{"formula": "CaCr₃O(PO₄)₃", "sg": "P2₁/m", "xc": "r2SCAN+U", "band gap pressure coefficient [meV/GPa]": -11.4, "computed band gap volume deformation potential [eV]": 1.23, "computed slope of the minimum direct gap vs. ln(V/V0) [eV]": 1.28, "logarithmic derivative of the magnetic moment with respect to volume": 0.09, "bulk modulus [GPa]": 107}
{"formula": "BaSr₃Au₄", "sg": "Im-3m", "xc": "DFT (r2SCAN)", "second-order elastic constant C11 [GPa]": 68.3, "second-order elastic constant C12 [GPa]": 28.4, "second-order elastic constant C44 [GPa]": 17.1}
{"formula": "SmBi₂O₄I", "sg": "P4/mmm", "xc": "DFT (r2SCAN)", "shear modulus [GPa]": 39.5, "Young's modulus [GPa]": 99.8, "ν": 0.26, "crystallographic density Dx [g/cm^3]": 8.31, "bulk modulus [GPa]": 64.0, "universal elastic anisotropy index": 1.3}
{"formula": "TlAg₂IrCl₆", "sg": "R-3", "xc": "r2SCAN+rVV10 shifted to the HSE06 gap", "photon energy at which the direct absorption coefficient reaches 1 μm⁻¹ [eV]": 3.52, "computed energy difference ΔE (absorption onset minus band gap) [eV]": 0.34, "photon energy at which the direct absorption coefficient reaches 10 μm⁻¹ [eV]": 4.80, "direct absorption coefficient at 589 nm [per μm]": 0.00, "ideal solar conversion efficiency of a 0.5 micron thick PV cell without phonon-assisted absorption [%]": 1.3}
{"formula": "MgNi₂Bi₄", "sg": "Cmcm", "xc": "r2SCAN+rVV10", "Ni 3d projected DOS at the Fermi level (states/eV per Ni atom)": 0.46, "Bi 6s projected DOS at the Fermi level (states/eV per Bi atom)": 0.027, "Bi 6p projected DOS at the Fermi level (states/eV per Bi atom)": 0.42}
{"formula": "KNa₂Sb", "sg": "Fm-3m", "case": "121Sb Mössbauer effect", "xc": "r2SCAN+rVV10", "Sb Mössbauer shift δ (w.r.t. InSb) [mm/s]": 1.41, "quadrupolar coupling constant at the Sb nucleus [mm/s]": 0.00}
{"formula": "Pd₈In₂S", "sg": "P4/mmm", "xc": "DFT (r2SCAN)", "second-order elastic constant C11 [GPa]": 207, "second-order elastic constant C12 [GPa]": 142, "second-order elastic constant C13 [GPa]": 127, "second-order elastic constant C33 [GPa]": 221, "second-order elastic constant C44 [GPa]": 51.1, "second-order elastic constant C66 [GPa]": 72.3}
{"formula": "6H-Ba₃LuRu₂O₉", "xc": "DFT (r2SCAN)", "Ru 4d orbital occupancy per atom": 5.7, "ruthenium 4d band centre (filled states only, valence band top at zero) [eV]": -4.39, "O 2p orbital occupancy per atom": 5.0, "oxygen 2p band centre (filled states only, valence band top at zero) [eV]": -3.45}
{"formula": "K₂PmPuO₆", "sg": "Fm-3m", "xc": "r2SCAN shifted to the HSE06 gap", "remark": "4f levels left out", "refractive index n (λ → ∞)": 2.11, "electronic part of the relative permittivity (εel)": 4.46, "RI at 589 nm": 2.23, "Abbe value": 11, "photon energy at which the direct absorption coefficient reaches 1 μm⁻¹ [eV]": 3.30, "computed energy difference ΔE (absorption onset minus band gap) [eV]": 0.02}
{"formula": "CsGdTeS", "sg": "P-6m2", "xc": "r2SCAN+rVV10 shifted to the HSE06 gap", "computed energy difference ΔE (absorption onset minus band gap) [eV]": 0.55, "photon energy at which the direct absorption coefficient reaches 10 μm⁻¹ [eV]": 2.70, "direct absorption coefficient at 589 nm [per μm]": 0.25, "ideal solar conversion efficiency of a 0.5 micron thick PV cell without phonon-assisted absorption [%]": 13.4}
{"formula": "Bi3ScO6", "sg": "R-3", "xc": "GW (G0W0@r2SCAN)", "computed minimum direct band gap [eV]": 3.88, "Z(VBM)": 0.76, "Z(CBM)": 0.81, "computed band-gap energy (incl. SOC) [eV]": 3.48, "computed minimum direct band gap with spin-orbit coupling [eV]": 3.61}
{"formula": "RbMnTiCl₆", "sg": "C2/c", "xc": "r2SCAN+U+rVV10 shifted to the HSE06 gap", "RI at 589 nm (24° from the c axis)": 1.73, "principal refractive index at 589 nm (25° from a)": 1.75, "index of refraction along b at a wavelength of 589 nm": 1.76}
{"formula": "6-MnP₄", "xc": "DFT (r2SCAN)", "hole mass 6° off the (010) normal [m_0]": 0.97, "m* of holes at 16° from the a-axis [m_0]": 1.5, "mh* (11° from c) [m_0]": 6.6}
{"formula": "C₆H₆CuIN₂O", "sg": "P2₁/c", "xc": "r2SCAN+rVV10", "electron effective mass along the a axis [m_0]": 3.6, "electron effective mass along b [m_0]": 4.7}
{"formula": "RbGdTe₂", "sg": "R-3m", "xc": "hybrid DFT (HSE06)", "computed energy band gap [eV]": 2.0}
{"formula": "RbGdBeF₆", "sg": "P2₁/m", "xc": "hybrid DFT (HSE06)", "computed minimum direct band gap [eV]": 9.73}